Q: What does r2SCAN+rVV10 give for triclinic C17H15ClN2O5 (P-1)?
A: The Bader volume averaged over C sites is 9.3 Å³, the Bader volume averaged over H sites is 6.3 Å³, the Bader volume averaged over O sites is 15.2 Å³, the Bader volume averaged over N sites is 11.0 Å³ and the Bader volume averaged over Cl sites is 30.8 Å³.

Task: estimate the r2SCAN+rVV10 result for rhombohedral Rb4Ac3PuTe8 (rubidium actinium plutonium telluride) (R-3m).
Answer: Bader volume averaged over Rb sites 30.5 Å³, Bader volume averaged over Ac sites 27.7 Å³, Bader volume averaged over Pu sites 24.4 Å³ and Bader volume averaged over Te sites 55.1 Å³